{"formula": "La4Cu4AsP3", "sg": "Imm2", "xc": "DFT-r2SCAN", "density of states within about 0.4 eV of the Fermi energy [states/eV per atom]": 0.579, "formation energy referenced to the P63/mmc phases of LaCuP and LaCuAs [meV per atom]": 2.386}
{"formula": "Ti5Ga2N3", "sg": "R-3m", "case": "Sn substituting for Ti (site 3 of 3), 5% Sn", "xc": "DFT-HSE06", "density of states within about 0.4 eV of the Fermi energy [states/eV per atom]": 0.310}
{"formula": "BaLaPd2As2 (barium lanthanum palladium arsenide)", "sg": "P-3m1", "case": "neutral vacancy on the palladium sublattice (V_Pd), 24-atom simulation cell", "xc": "AM05", "density of states within about 0.4 eV of the Fermi energy [states/eV per atom]": 0.377}
{"formula": "TaMo3", "sg": "P4/mmm", "xc": "HSE12s", "density of states within about 0.4 eV of the Fermi energy [states/eV per atom]": 0.414}
{"formula": "RhSn intermetallic", "sg": "P-3m1", "xc": "MS-B86bl", "density of states within about 0.4 eV of the Fermi energy [states/eV per atom]": 0.414}
{"formula": "In4N2PAs", "sg": "P3m1", "case": "neutral vacancy on the indium sublattice (V_In) (next to 4 N), 32-atom simulation cell", "xc": "MGGAC", "density of states within about 0.4 eV of the Fermi energy [states/eV per atom]": 0.299}
{"formula": "RuCo2Ni3Al6 intermetallic", "sg": "P2/m", "case": "indium replacing aluminum (In_Al) (site 2 of 3), dopant: In, 4.17%", "xc": "DFT-r2SCAN", "density of states within about 0.4 eV of the Fermi energy [states/eV per atom]": 0.350, "spin polarisation of the electronic states near the Fermi level [%]": 18.11, "total spin moment per cell [μ_B]": 4.379, "maximum spin magnetic moment on a single atom [μ_B]": 0.698}
{"formula": "Mg3Pt3Zn2 intermetallic", "sg": "P6_3/mcm", "xc": "GAM", "density of states within about 0.4 eV of the Fermi energy [states/eV per atom]": 0.374}